Simulation summary

When a neutral Ge vacancy (site 3 of 10) in Ge10Si3C3 (space group P3m1) (48-atom cell) is calculated with SG4 (remark: doubtful: a label or description may not fit the structure that was computed), the density of states within about 0.4 eV of the Fermi energy is 0.183 states/eV per atom.
We ran WC on a neutral gallium vacancy defect (Vac_{Ga}) (site 2 of 2) in ordered In₀.₅Ga₀.₅N (space group Cc, monoclinic) (32 atoms per supercell) and found that its computed energy gap between occupied and unoccupied states is 0.035 eV.
When the (010) surface of La2PtGa (space group P21/m) (6.5 Å film) is calculated with PBEsol, the work function φ is 3.18 eV.
We ran PBEsol on C3 Ge1 Si1 (space group Cm, monoclinic) (remark: doubtful: it relaxed to a cell whose proportions differ from the given one's by over 8%) and found that its density of states within about 0.4 eV of the Fermi energy is 0.103 states/eV per atom.
When MnIrCoSi (manganese iridium cobalt silicide) (space group Imm2, orthorhombic) is calculated with HSE12s, the atomic volume is 12.8 A^3/atom.
When Ca2CuN2 (space group I4/mmm) is calculated with r²SCAN+SOC, the density of states within about 0.4 eV of the Fermi energy is 0.602 states/eV per atom.
We ran r²SCAN on a neutral strontium-on-magnesium antisite (Sr_{Mg}) (5-fold site) in Sr-Mg-Ga-Sn compound Sr₂Mg₃GaSn₄ (space group P4̄m2, tetragonal) (30-atom cell, μ_i = μ_i(pure element)) and found that its formation enthalpy is 0.55 eV.
We ran r²SCAN on a C1 Cu1 Nb2 S2(112̄0) slab (space group P3m1, trigonal) (10.0 Å slab) and found that its density of states within about 0.2 eV of the Fermi energy is 0.328 states/eV per atom.
When the (11-20) surface of Nb4C2SiGe (space group P-6m2) (6.4 Å film) is calculated with HISS (remark: doubtful), the density of states within about 0.2 eV of the Fermi energy is 0.395 states/eV per atom.
We ran r²SCAN on an ordered W₀.₅Mo₀.₅Ge₂(110) slab (space group P4/mmm, tetragonal) (7.0 Å slab) and found that its work function φ is 4.40 eV.
We ran r²SCAN on a neutral O vacancy in Zr6NO (space group P-31c) (32-atom cell) and found that its density of states within about 0.4 eV of the Fermi energy is 0.675 states/eV per atom.
When the (10-10) surface of CoPd (space group P-3m1) (6.8 Å film) is calculated with PBEsol, the surface energy per unit area is 2.09 J m⁻².